| compound | space group | case | functional | remark | result |
|---|---|---|---|---|---|
| monoclinic zirconium(IV) oxide | P2$_1$/c, #14 | C$_{O}$, on the O site with 4 Zr neighbours at a mean 2.21 Å, net spin 1 μB at charge -1 and 0 μB at charge -2 | r²SCAN | one charge is never the lowest (negative U) | generalised configuration coordinate offset ΔQ between the -1 and -2 charge states 1.84 amu^½ Å; ΔR$_{max}$ between charge states -1 and -2 0.10 Å |
| amorphous indium-gallium oxide (1:1 In:Ga) | - | O atom (of those within 4 Å) whose 1s level changes most at an O vacancy (charge 0) | r²SCAN with half a core hole | such values missed their lab check; a learned potential made the glass; some sites may ionize in a larger cell; some sites aren't minima in HSE06; some sites include a lasting rearrangement of the glass | average O K-edge XAS onset for the 3 atoms with 2 In and 2 Ga nearest neighbors (σ$_{abs}$ = 0.25 Mb, 1 eV broadening, calibrated against the measured peak of ZnO) 531.32 eV; onset energy E$_{onset}$ of the O K absorption edge at 0.25 Mb (average of the 3 sites with a first coordination shell of 3 In, 1 eV broadening, calibrated against the measured ZnO peak) 531.20 eV; average O K-edge XAS onset for the 3 atoms with 3 In and 1 Ga nearest neighbors (σ$_{abs}$ = 0.25 Mb, 1 eV broadening, calibrated against the measured peak of ZnO) 531.39 eV; average O K-edge XAS onset for the 5 atoms with 1 In and 2 Ga nearest neighbors (σ$_{abs}$ = 0.25 Mb, 1 eV broadening, calibrated against the measured peak of ZnO) 532.07 eV; center of gravity of the O K-edge absorption from 528 to 548 eV (mean of 32 sites, 1 eV broadening, energy scale calibrated to the measured ZnO peak) 538.71 eV; O K-edge XANES centroid energy (min. of 32 sites, range 528–548 eV, broadening 1 eV, calibrated to the expt. ZnO peak) 538.01 eV |
| amorphous indium-zinc oxide (1:2 In:Zn) | - | O atom (bonded to 3 In and 1 Zn at 2.01 to 2.19 Å), defect-free, quenched sample 7 | r²SCAN | such values missed their lab check; a learned potential made the glass; the sign means little, as η is near 1 | ¹⁷O C_Q -1.27 MHz; asymmetry parameter of the nuclear quadrupole interaction 0.93 |
| O$_3$ on a suspended single layer of MoSe$_2$ | - | coverage 0.66 per nm², intact | HSE06-D3//r²SCAN+rVV10 | not checked against measurements; the gap nearly closes, so it's sensitive to the cell and method | adsorption energy, defined as E(adsorbate/surface) − E(surface) − E(free adsorbate) -0.20 eV |
| hafnium(IV) oxide (HfO$_2$) | Pca2$_1$, #29 | N$_{O}$–N$_{O}$ center, charge +1, spin 1/2, on the O site with 3 Hf at a mean 2.10 Å and the O site with 3 Hf at a mean 2.10 Å, about C1 symmetry, nucleus: N with 1 N at 1.37 Å and 2 Hf at 2.05 to 2.16 Å, part of the defect and with the most spin | r²SCAN on HSE06 geometries | the electron may be partly the host's own; in a test radical the isotropic part was over 25% off the all-electron value | isotropic hyperfine parameter A$_{iso}$ of ¹⁴N 36.6 MHz; dipolar hyperfine coupling T of ¹⁴N (A∥ = A$_{iso}$ + 2T) 28.9 MHz |
| [Ge(C$_2$O$_4$)$_2$(OH)(H$_2$O)]− in water | - | octahedral, singlet, ligand bound by 4 carboxyl O; ligand, in any protonation state: oxalate | B3LYP-D4/C-PCM with 12 explicit outer waters | - | d$_{av}$(Ge–O_carboxyl) 1.934 Å; mean bond length ⟨Ge–OH⟩ 1.814 Å; average Ge–OH₂ bond length 1.900 Å; number of H-bonds donated to outer-shell waters 3; number of hydrogen bonds accepted from outer-sphere water molecules 8 |
| clean Ge(111)-2×2 with adatoms | - | reaction GeH3CH3(g) → GeH2CH3* + H* (dissociative adsorption; GeH2CH3 goes to the Ge rest atom and H to the Ge adatom) at an adatom and the nearest rest atom (bare Ge and bare Ge), 1.66 nm² cell | transition-state theory on HSE06-D3(BJ)//r²SCAN+rVV10 | r2SCAN+rVV10 missed its lab check on barriers; a lower path may exist | log10 of the gas-surface reaction rate in s⁻¹ per free site at a reactant gas pressure of 1 Torr and 300 °C -1.7; log10 of the gas-surface reaction rate in s⁻¹ per free site at a reactant gas pressure of 1 Torr and 400 °C -1.3; log10 of the gas-surface reaction rate in s⁻¹ per free site at a reactant gas pressure of 1 Torr and 500 °C -0.9; log k (base 10, s⁻¹) referenced to the adsorbed state, T = 300 °C 4.6; log k (base 10, s⁻¹) referenced to the adsorbed state, T = 400 °C 5.5; log k (base 10, s⁻¹) referenced to the adsorbed state, T = 500 °C 6.2 |
| amorphous Y2Si2O7 | - | reaction Y-O + NH3 → Y-NH2 + H-O of one molecule with one Y-O bond, at one 2.37 Å bond picked as typical, with the attacked Y bonded to 7 O, and the leaving O to 1 Si and 2 Y at angles of 87° and 129° to the bond | transition-state theory on r²SCAN+rVV10 | not checked against measurements; a learned potential made the glass; other bonds change too; rough, as the saddle's unstable mode wasn't resolved; the attacked bond doesn't fully break; no tunnelling or back reaction | pre-exponential factor including the ZPE term at 25 °C (log10 of the value in s⁻¹) 13.5; pre-exponential factor including the ZPE term at 400 °C (log10 of the value in s⁻¹) 13.3; pre-exponential factor including the ZPE term at 900 °C (log10 of the value in s⁻¹) 13.3 |
| non-crystalline In–Ga–Zn oxide with [In]:[Ga]:[Zn] = 2:1:1 | - | O atom (bonded to 1 In, 2 Ga and 1 Zn at 1.86 to 2.14 Å), defect-free, quenched sample 8 | r²SCAN | such values missed their lab check; a learned potential made the glass | ¹⁷O C_Q 2.64 MHz; asymmetry parameter of the nuclear quadrupole interaction 0.63 |
| reaction Ni(EtCp)2* → Ni(EtCp)* + (EtCp)* on Ni/Si-terminated NiSi(111) precovered with 2.6 N(CH3)2 per nm² | - | 1.54 nm² cell | r²SCAN+rVV10//rev-vdW-DF2 | the same calculation in rev-vdW-DF2 missed its lab check on clean surfaces' barriers; a lower path may have been missed; any barrier to entering the layer is left out; only an estimate, as no saddle converged | E$_{TS}$ − E(gas-phase reactant) -0.19 eV |
| non-crystalline In–Ga–Zn oxide with [In]:[Ga]:[Zn] = 2:3:1 | - | Ga atom (with a share of the trapped electrons; neighbours O at 1.85, 1.90 and 1.93 Å; nearest metal Ga at 2.44 Å; 1.69 Å from the defect) at an O vacancy (charge 0; the missing O was bonded to 1 In and 2 Ga; nearest metals Ga at 1.7 Å, Ga at 1.8 Å, In at 2.6 Å, In at 3.2 Å and Zn at 3.5 Å) | LAK ΔSCF on r²SCAN geometries | not checked against measurements; a learned potential made the glass | Ga 2p binding energy relative to the average for gallium in the defect-free film -0.14 eV |
| activated complex through which CH$_3$OH oxidatively adds to Mo(C$_6$H$_6$)(CO)$_2$ in the gas phase to yield MoH(C$_6$H$_6$)(CH$_3$O)(CO)$_2$ | - | singlet path | ωB97X-D3(BJ) | - | length of the O-H bond being cleaved 1.54 Å; breaking-bond O-H MBO 0.19; forming Mo–O bond length 2.15 Å; MBO of the forming Mo–O bond 0.55; forming Mo–H bond length 1.69 Å; MBO of the forming Mo–H bond 0.56 |